Relaxed structures from a DFT study of P substituting for Co at the coincidence interface of B20 CoSi(001) with N-terminated TiN(111)

They can include metastable forms and reference structures, such as a clean host or a free molecule. Learned potentials proposed many of the starting structures, and made any amorphous part.

A periodic cell (Co71N60PSi72Ti45), relaxed in r2SCAN with the first 54 atoms held:
249
Lattice="8.7644 0 0 -4.3822 13.1466 0 0.7467 -0.1852 22.2947" pbc="T T T"
Ti 0.09 1.75 17.892
Ti 5.977 6.956 17.897
Ti 0.124 12.297 17.925
Ti 6.015 1.684 18.019
Ti 1.597 4.384 18.033
Ti 4.493 4.379 17.973
Ti 3.064 6.923 18.027
Ti 3.074 1.722 18.06
Ti 7.395 4.309 18.058
Ti 0.034 7.047 18.051
Ti 1.582 9.596 18.06
Ti 4.477 9.56 18.067
Ti -1.312 9.662 18.142
Ti -2.784 12.291 18.069
Ti 3.059 12.15 18.187
N 5.948 5.239 18.941
N 3.077 0.031 19.008
N 5.958 -0.015 18.958
N 1.532 2.603 18.969
N 4.574 2.638 19.04
N 7.462 2.602 19.043
N 3.011 5.203 19.038
N 0.084 5.272 19.012
N 8.906 0.105 19.114
N 4.559 7.703 19.064
N -1.406 7.953 19.092
N 0.186 10.664 19.104
N 1.567 7.877 19.211
N 3.033 10.432 19.178
N -2.846 10.471 19.238
Co 2.188 0.262 20.638
Si 5.327 7.133 20.629
Co -2.133 9.058 20.647
Co 2.132 9.245 20.639
Co 6.234 0.248 20.744
Si 5.294 2.733 20.652
Si 1.304 2.799 20.677
Si 0.887 11.247 20.675
Si -0.209 4.94 20.756
Co 2.172 4.979 20.778
Co 6.237 5.01 20.767
Si 1.281 7.085 20.806
Si -3.098 11.272 20.809
Si 8.546 0.301 20.894
Co 7.627 2.656 21.034
Co 3.392 11.308 21.538
Si 4.17 0.264 21.617
Si -0.113 9.065 21.648
Si 4.188 4.735 21.657
Co -0.956 6.961 21.7
Si 4.215 9.076 21.666
Co 3.294 2.582 21.787
Co 3.347 6.999 21.851
Co -1.056 11.274 21.852
Co 0.275 1.773 0.303
Co 4.823 1.879 0.509
Si 5.757 4.086 0.54
Si 1.229 4.108 0.641
Co 0.413 6.207 0.635
Co 4.813 10.548 0.625
Co 0.453 10.612 0.634
Si 1.316 12.826 0.608
Si -3.143 12.876 0.63
Co 4.821 6.248 0.676
Si 5.691 8.433 0.672
Si 1.283 8.495 0.717
Si 7.016 1.882 1.281
Si 2.675 1.856 1.484
Co -0.849 3.969 1.546
Co 3.582 4.009 1.548
Si -1.694 6.209 1.458
Si 2.66 10.677 1.464
Co 3.533 12.79 1.52
Si 2.684 6.244 1.557
Co -0.827 8.385 1.574
Co 3.561 8.417 1.598
Si -1.691 10.617 1.567
Co -0.83 12.791 1.553
Co 1.324 0.564 2.784
Co 5.731 0.568 2.763
Si 0.459 2.673 2.812
Si 4.886 2.682 2.807
Co 1.339 4.916 2.812
Co 5.746 4.912 2.794
Co 1.348 9.335 2.843
Co 5.726 9.312 2.843
Si 4.852 11.466 2.849
Si 0.486 7.065 2.878
Si 4.883 7.062 2.876
Si 0.487 11.478 2.864
Si 7.853 0.519 3.634
Si 3.487 0.507 3.667
Co 2.607 2.727 3.692
Co 6.998 2.725 3.7
Si -0.886 4.874 3.666
Si 3.505 4.874 3.672
Co -1.747 7.113 3.73
Co 2.624 7.12 3.74
Si -0.884 9.262 3.701
Si 3.481 9.283 3.701
Co -1.765 11.51 3.734
Co 2.623 11.52 3.717
Co 0.424 1.823 4.973
Co 4.82 1.817 4.971
Si 5.691 4.048 5.023
Si 1.299 4.066 5.018
Co 0.438 6.218 5.021
Co 4.83 6.208 5.008
Si 5.692 8.448 5.046
Co 0.428 10.609 5.008
Co 4.805 10.605 5.011
Si -3.097 12.836 5.025
Si 1.292 12.826 5.047
Si 1.306 8.454 5.062
Si 2.674 1.858 5.835
Si 7.054 1.865 5.85
Co -0.842 4.026 5.898
Co 3.545 3.995 5.868
Si -1.677 6.263 5.874
Si 2.682 6.267 5.867
Co -0.828 8.386 5.931
Co 3.539 8.418 5.914
Si -1.703 10.652 5.863
Si 2.654 10.659 5.875
Co -0.847 12.776 5.91
Co 3.518 12.769 5.909
Co 5.789 4.924 7.141
Co 1.355 0.543 7.153
Co 5.74 0.528 7.17
Si 4.855 2.627 7.206
Si 0.504 2.71 7.156
Co 1.356 4.939 7.157
Si 4.91 7.099 7.197
Co 5.78 9.312 7.171
Co 1.349 9.368 7.174
Si 4.865 11.484 7.202
Si 0.509 7.119 7.313
Si 0.474 11.49 7.363
Si 3.472 4.85 7.976
Si -0.788 9.377 7.999
Si 7.809 0.442 8.086
Si 3.495 0.479 8.086
Co 2.656 2.727 8.076
Co 7.013 2.765 8.082
Si -0.848 4.895 8.098
Co 2.624 7.13 8.104
Si 3.419 9.228 8.069
Co -1.744 11.462 8.117
Co -1.663 7.151 8.373
Co 2.436 11.548 8.478
Co 0.394 1.865 9.169
Co 4.791 6.125 9.174
Co 4.751 10.579 9.203
Si 5.534 3.935 9.277
Si 5.612 8.496 9.326
Co 4.815 1.773 9.409
Si 1.36 4.085 9.384
Co 0.525 6.243 9.416
Si -3.147 12.892 9.386
Co 0.169 10.212 10.054
Si 1.232 12.853 10.143
Si 7.107 1.859 10.212
Co -0.666 4.043 10.339
Si 2.782 6.034 10.252
P -0.881 8.169 10.262
Si 1.464 8.182 10.329
Co 3.703 8.156 10.265
Co -1.087 12.843 10.265
Si 2.338 1.875 10.351
Co 3.561 3.835 10.413
Si 6.553 5.67 10.441
Si 2.808 10.343 10.366
Si -2.116 10.748 10.401
Co 3.635 12.873 10.376
N 7.359 2.638 11.8
N 3.029 5.245 11.847
N 1.63 2.458 11.928
N 4.477 2.696 11.901
N 0.035 5.178 11.915
N -1.308 7.882 11.887
N 1.583 13.004 11.925
N 8.909 -0.066 12.018
N 5.971 5.37 12.038
N 4.48 7.903 12.008
N -2.746 10.486 12.011
N 0.154 10.456 12.037
N 3.042 -0.012 12.08
N 1.503 7.859 12.069
N 2.987 10.521 12.072
Ti 7.437 0.829 12.948
Ti 4.505 0.96 12.889
Ti 0.137 3.473 12.867
Ti 3.03 3.5 12.998
Ti 5.922 3.524 13.009
Ti 1.516 6.085 13.019
Ti 4.495 6.199 13.041
Ti 3.058 8.739 12.994
Ti -1.284 11.429 13.01
Ti 4.521 11.407 13.023
Ti 1.571 0.822 13.097
Ti -1.3 6.122 13.105
Ti 0.119 8.814 13.126
Ti 5.941 8.75 13.057
Ti 1.543 11.366 13.133
N 5.956 1.745 14.225
N 1.557 4.335 14.248
N 0.098 1.723 14.272
N 3.065 1.743 14.282
N 4.483 4.393 14.26
N 7.43 4.35 14.255
N 0.12 6.989 14.329
N 3.004 6.999 14.302
N 5.961 7.028 14.298
N -1.349 9.636 14.345
N 4.494 9.625 14.318
N -2.809 12.225 14.337
N 0.121 12.251 14.341
N 3.052 12.256 14.309
N 1.579 9.617 14.37
Ti 7.421 2.645 15.434
Ti 3.045 -0.009 15.508
Ti 5.979 0.03 15.482
Ti 1.572 2.614 15.48
Ti 4.509 2.616 15.482
Ti 0.108 5.218 15.528
Ti 3.036 5.24 15.48
Ti 5.952 5.276 15.481
Ti -1.341 7.89 15.539
Ti 4.474 7.872 15.529
Ti 8.864 -0.062 15.568
Ti 1.571 7.864 15.552
Ti -2.787 10.488 15.566
Ti 0.094 10.491 15.581
Ti 3.044 10.487 15.57
N 1.589 0.859 16.73
N 4.505 0.903 16.712
N 7.423 0.867 16.692
N 0.107 3.496 16.688
N 3.029 3.489 16.704
N 5.97 3.493 16.677
N -1.324 6.121 16.713
N 1.56 6.121 16.742
N 4.475 6.101 16.711
N 3.032 8.723 16.802
N 0.106 8.776 16.799
N 5.961 8.769 16.764
N -1.362 11.389 16.776
N 1.614 11.382 16.751
N 4.493 11.365 16.815

A periodic cell (Co71N60PSi72Ti45), relaxed in r2SCAN with the first 54 atoms held:
249
Lattice="8.7644 0 0 -4.3822 13.1466 0 0.7467 -0.1852 22.2947" pbc="T T T"
Ti 0.09 1.75 17.892
Ti 5.977 6.956 17.897
Ti 0.124 12.297 17.925
Ti 6.015 1.684 18.019
Ti 1.597 4.384 18.033
Ti 4.493 4.379 17.973
Ti 3.064 6.923 18.027
Ti 3.074 1.722 18.06
Ti 7.395 4.309 18.058
Ti 0.034 7.047 18.051
Ti 1.582 9.596 18.06
Ti 4.477 9.56 18.067
Ti -1.312 9.662 18.142
Ti -2.784 12.291 18.069
Ti 3.059 12.15 18.187
N 5.948 5.239 18.941
N 3.077 0.031 19.008
N 5.958 -0.015 18.958
N 1.532 2.603 18.969
N 4.574 2.638 19.04
N 7.462 2.602 19.043
N 3.011 5.203 19.038
N 0.084 5.272 19.012
N 8.906 0.105 19.114
N 4.559 7.703 19.064
N -1.406 7.953 19.092
N 0.186 10.664 19.104
N 1.567 7.877 19.211
N 3.033 10.432 19.178
N -2.846 10.471 19.238
Co 2.188 0.262 20.638
Si 5.327 7.133 20.629
Co -2.133 9.058 20.647
Co 2.132 9.245 20.639
Co 6.234 0.248 20.744
Si 5.294 2.733 20.652
Si 1.304 2.799 20.677
Si 0.887 11.247 20.675
Si -0.209 4.94 20.756
Co 2.172 4.979 20.778
Co 6.237 5.01 20.767
Si 1.281 7.085 20.806
Si -3.098 11.272 20.809
Si 8.546 0.301 20.894
Co 7.627 2.656 21.034
Co 3.392 11.308 21.538
Si 4.17 0.264 21.617
Si -0.113 9.065 21.648
Si 4.188 4.735 21.657
Co -0.956 6.961 21.7
Si 4.215 9.076 21.666
Co 3.294 2.582 21.787
Co 3.347 6.999 21.851
Co -1.056 11.274 21.852
Co 0.283 1.769 0.298
Co 4.832 1.876 0.504
Si 5.765 4.083 0.536
Si 1.236 4.107 0.638
Co 0.42 6.206 0.634
Co 4.822 10.544 0.622
Co 0.461 10.609 0.631
Si 1.324 12.822 0.607
Si -3.132 12.874 0.631
Co 4.829 6.247 0.673
Si 5.699 8.433 0.674
Si 1.288 8.494 0.718
Si 7.025 1.875 1.275
Si 2.69 1.849 1.481
Co -0.838 3.962 1.54
Co 3.592 4.003 1.544
Si -1.684 6.207 1.456
Si 2.672 10.671 1.458
Co 3.549 12.783 1.514
Si 2.694 6.242 1.555
Co -0.817 8.382 1.576
Co 3.573 8.412 1.596
Si -1.677 10.613 1.569
Co -0.817 12.783 1.553
Co 1.353 0.554 2.784
Co 5.748 0.558 2.76
Si 0.481 2.664 2.804
Si 4.9 2.671 2.801
Co 1.357 4.907 2.807
Co 5.76 4.903 2.783
Co -3.016 9.308 2.847
Co 1.368 9.329 2.843
Si 0.502 7.063 2.875
Si 4.9 7.059 2.87
Si 0.504 11.466 2.865
Si 4.879 11.458 2.852
Si 7.877 0.513 3.613
Si 3.516 0.489 3.673
Co 2.631 2.711 3.692
Co 7.016 2.716 3.681
Si -0.869 4.869 3.655
Si 3.518 4.864 3.664
Co -1.732 7.111 3.727
Co 2.64 7.119 3.738
Si -0.86 9.256 3.715
Si 3.509 9.277 3.699
Co -1.728 11.492 3.749
Co 2.647 11.504 3.693
Co 0.46 1.806 4.962
Co 4.849 1.8 4.977
Si 5.708 4.042 5.005
Si 1.323 4.052 5.012
Co 0.464 6.203 5.004
Co 4.84 6.193 4.986
Co 0.465 10.597 5.017
Co 4.845 10.595 5.021
Si -3.041 12.814 5.017
Si 1.321 12.8 5.043
Si 5.727 8.447 5.058
Si 1.332 8.451 5.077
Si 2.716 1.843 5.838
Si 7.069 1.861 5.809
Si -1.662 6.256 5.85
Si 2.685 10.638 5.838
Co 3.569 12.747 5.832
Co -0.818 4.005 5.873
Co 3.567 3.979 5.869
Si 2.705 6.25 5.856
Co -0.786 8.409 5.948
Co 3.563 8.413 5.912
Si -1.636 10.633 5.925
Co -0.791 12.742 5.946
Co 1.393 0.529 7.129
Co 5.786 4.895 7.123
Co 5.78 0.502 7.164
Si 4.897 2.647 7.222
Si 0.533 2.705 7.162
Co 1.394 4.917 7.156
Si 4.909 7.069 7.167
Co 5.807 9.301 7.182
Co 1.425 9.383 7.205
Si 4.911 11.461 7.228
Si 0.538 7.106 7.275
Si 0.567 11.464 7.516
Si 7.88 0.512 7.854
Si 3.503 4.809 8.006
Si -0.85 4.887 8.047
Si 3.585 0.48 8.08
Co 2.673 2.692 8.091
Co 7.06 2.762 8.062
Co -1.718 7.068 8.052
Co 2.646 7.104 8.083
Si 3.5 9.201 8.09
Si -0.759 9.219 8.189
Co -1.656 11.401 8.204
Co 2.537 11.759 8.799
Co 0.378 1.762 9.203
Co 4.821 6.119 9.167
Si 5.687 4.051 9.342
Co 0.527 6.16 9.325
Co 4.773 10.584 9.254
Si -2.932 12.883 9.269
Co 4.883 1.835 9.399
Si 1.359 4.048 9.381
Si 5.666 8.387 9.368
Co 0.346 10.449 9.993
Si 7.05 1.973 10.218
Si 2.755 6.026 10.222
Co 3.65 8.124 10.24
Si 1.228 12.921 10.25
Co -1.058 8.112 10.264
Si 1.255 8.139 10.304
Co -1.031 12.938 10.299
P 3.884 13.013 10.31
Si 2.387 1.915 10.37
Co 3.611 3.867 10.405
Co -0.666 4.09 10.38
Si 6.784 5.995 10.402
Si 2.715 10.19 10.392
Si -1.983 10.374 10.384
N 7.366 2.64 11.82
N 3.02 5.25 11.828
N 1.603 2.453 11.921
N 4.463 2.71 11.908
N 0.047 5.168 11.949
N 4.369 13.021 11.931
N 5.938 -0.075 12.002
N 6.015 5.422 11.967
N 1.523 7.843 12.049
N 4.465 7.923 11.991
N -2.755 10.499 11.973
N 0.158 10.531 11.994
N 2.995 -0.014 12.078
N -1.353 7.882 12.092
N 3.002 10.525 12.061
Ti 4.477 0.981 12.888
Ti 0.126 3.481 12.898
Ti 3.014 3.518 12.987
Ti 5.919 3.568 12.972
Ti 1.505 6.086 13.018
Ti 4.513 6.202 12.987
Ti 3.05 8.731 13.004
Ti 0.085 8.825 12.978
Ti -1.312 11.436 13.01
Ti 1.56 0.835 13.091
Ti 7.382 0.859 13.111
Ti -1.32 6.169 13.129
Ti 5.949 8.744 13.05
Ti 1.547 11.398 13.117
Ti 4.512 11.355 13.071
N 5.918 1.763 14.241
N 4.478 4.41 14.24
N 0.091 1.722 14.28
N 3.035 1.744 14.275
N 1.554 4.34 14.255
N 7.416 4.349 14.268
N 0.127 6.995 14.342
N 3.007 6.997 14.292
N 5.944 7.025 14.317
N -1.344 9.641 14.344
N 4.483 9.628 14.326
N -2.822 12.232 14.325
N 3.039 12.249 14.325
N 0.109 12.252 14.348
N 1.56 9.622 14.363
Ti 7.41 2.639 15.449
Ti 3.022 -0.014 15.506
Ti 5.965 0.014 15.507
Ti 1.547 2.605 15.475
Ti 4.503 2.61 15.465
Ti 0.107 5.208 15.543
Ti 3.031 5.249 15.475
Ti 5.942 5.267 15.486
Ti -1.336 7.9 15.536
Ti 1.562 7.876 15.542
Ti 4.466 7.885 15.528
Ti 8.86 -0.057 15.565
Ti -2.806 10.503 15.571
Ti 0.094 10.486 15.568
Ti 3.039 10.507 15.583
N 1.587 0.857 16.735
N 4.492 0.904 16.713
N 7.414 0.862 16.701
N 0.099 3.502 16.698
N 3.024 3.495 16.699
N 5.956 3.493 16.679
N -1.329 6.126 16.711
N 1.558 6.125 16.739
N 4.473 6.104 16.707
N 3.027 8.728 16.8
N 0.105 8.779 16.797
N 5.96 8.773 16.764
N -1.362 11.386 16.77
N 1.601 11.382 16.754
N 4.493 11.363 16.82
